{"compound": "self-trapped holes (a peroxide at charge +2) in amorphous In-Ga oxide (In:Ga = 1:1)", "system": "on atoms within a few Å of an O site at the top of the valence band, originally bonded to Ga at 1.87 Å, In at 2.04 Å, In at 2.23 Å, Fermi level at the conduction band minimum, against the perfect film", "method": "HSE06", "remark": "a learned potential made the glass; not checked against measurements, and a related check on crystals missed; one site in one model", "formation energy (charge +2) [eV]": 2.29}
{"compound": "W((CH3)3CN)(N(CH3)2) adsorbed on W(110)", "method": "RPBE//rev-vdW-DF2", "remark": "the same calculation in rev-vdW-DF2 missed its lab check", "formation energy (against W(s), CH4(g), NH3(g) and H2(g)) [eV]": 5.16}
{"compound": "V_O near the a-Hf0.5Zr0.5O2/a-SiO2 interface", "system": "2.7 Å deep in a-Hf0.5Zr0.5O2 from interface 1, bonded to 2 Hf and 1 Zr, for EF at the valence band edge of a-Hf0.5Zr0.5O2 and O2 molecules as the reservoir", "method": "r2SCAN", "remark": "one site in one model; includes a wider rearrangement of the stack; not converged with the cell's size; not checked against measurements", "formation energy (charge +1) [eV]": 2.95}
{"compound": "adsorbed SiClI on Ni/Si-terminated NiSi(111)", "method": "RPBE//rev-vdW-DF2", "remark": "the same calculation in rev-vdW-DF2 missed its lab check; the surface itself rearranges; a bond is so stretched that an adsorbate may be little more than its pieces; some starts fell apart, so it may be short-lived", "formation energy (against HCl(g), SiH4(g), HI(g) and H2(g)) [eV]": -1.80}
{"compound": "CH3NC(CH2)NCH3 adsorbed on Si-terminated NiSi2(111)", "method": "optB88-vdW//rev-vdW-DF2", "remark": "the same calculation in rev-vdW-DF2 missed its lab check", "formation energy (against CH4(g), NH3(g) and H2(g)) [eV]": 3.38}
{"compound": "CHCHCHCHCHCHCCH adsorbed on Cu(111)", "method": "RPBE//rev-vdW-DF2", "remark": "the same calculation in rev-vdW-DF2 missed its lab check", "formation energy (against CH4(g) and H2(g)) [eV]": 13.54}
{"compound": "interstitial fluorine in amorphous indium gallium zinc oxide (In:Ga:Zn = 4:2:3)", "system": "fluoride site at q = -1, bond lengths F–Zn 2.00 Å, F–In 2.24 and 2.25 Å, Fermi level at the CBM, relative to ½F2", "method": "HISS", "remark": "a learned potential made the glass; not checked against measurements; one site in one model", "formation energy (charge -1) [eV]": -3.50}
{"compound": "interstitial oxygen in amorphous indium gallium zinc oxide (In:Ga:Zn = 10:1:1)", "system": "at a site where it rests at charge 0 as a peroxide ion, with O bonded to In at 2.23 Å, In at 2.25 Å, and O bonded to Zn at 1.97 Å, In at 2.26 Å, In at 2.41 Å, Fermi level at the conduction band minimum, against ½O2", "method": "DD-PBE0", "remark": "a learned potential made the glass; not checked against measurements, and a related check on crystals missed; a single hole may be bound too weakly; one site in one model", "formation energy (charge -1) [eV]": 0.48}
{"compound": "incoming H atom adsorbed on Ru(0001) with 2.0 CH2CHCHCH2 per nm² already on the surface", "system": "1.02 nm² surface supercell", "method": "r2SCAN+rVV10//rev-vdW-DF2", "remark": "the same calculation in rev-vdW-DF2 missed its lab check on clean surfaces", "formation energy (against H2(g)) [eV]": -0.65, "change in adsorption energy from the clean surface (positive if weaker) [eV]": 0.08}
{"compound": "CH3C(CH2)(CH3)N on tetragonal MoSi2(112) with Si termination", "method": "optB88-vdW//rev-vdW-DF2", "remark": "the same calculation in rev-vdW-DF2 missed its lab check; the surface itself rearranges", "formation energy (against CH4(g), NH3(g) and H2(g)) [eV]": 1.72}
{"compound": "CH2C(CH)CH2 on β-Mo2N(001) with both Mo and N atoms in the terminating layer", "method": "optB88-vdW//rev-vdW-DF2", "remark": "the same calculation in rev-vdW-DF2 missed its lab check; the program warned about an electronic state", "formation energy (against CH4(g) and H2(g)) [eV]": 2.33}
{"compound": "an O vacancy near the interface of amorphous HfO2 on amorphous In3GaZn2O8", "system": "4.0 Å into the amorphous In3GaZn2O8 from interface 1, at a site bonded to 3 In + 1 Zn, Fermi level at the VBM of amorphous In3GaZn2O8, against O2 molecules", "method": "r2SCAN", "remark": "one site in one model; the defect moves or rebonds away from this site; a lower structure may be missing; not checked against measurements", "formation energy (charge +2) [eV]": -0.14}
{"compound": "amorphous TaC with an Ta vacancy", "system": "averaged over sites", "method": "RPBE on r2SCAN geometries", "remark": "not checked against measurements; a learned potential made the glass; sites were chosen for an easy hop of the host's atom", "formation energy (against bulk Ta) [eV]": 2.95}
{"compound": "CCHC(ads) on N-precovered Rh(111) with an N areal density of 4.0 × 10^14 cm⁻²", "system": "1.01 nm² surface supercell", "method": "r2SCAN+rVV10//rev-vdW-DF2", "remark": "the same calculation in rev-vdW-DF2 missed its lab check on clean surfaces; the slab's lower magnetic state isn't used", "formation energy (against CH4(g) and H2(g)) [eV]": 4.75, "change in adsorption energy from the clean surface (positive if weaker) [eV]": 0.60}
{"compound": "interstitial O2 molecule in a-InGaZnO of composition In:Ga:Zn = 2:1:1", "system": "at a site beside a void where it rests at charge 0 as a triplet O2 molecule, with O bonded to In at 2.61 Å, and O bonded to Zn at 2.30 Å, Fermi level at the conduction band minimum, against O2 gas", "method": "r2SCAN", "remark": "a learned potential made the glass; not checked against measurements, and a related check on crystals missed; without dispersion; one site in one model", "formation energy (charge 0) [eV]": 1.14}
{"compound": "interstitial H2 molecule in a-InGaZnO of composition In:Ga:Zn = 4:1:1", "system": "site-averaged next to voids, Fermi level at Ec, reference state: gaseous H2", "method": "r2SCAN", "remark": "a learned potential made the glass; not checked against measurements", "formation energy (charge 0, where H2 stays whole) [eV]": 0.16}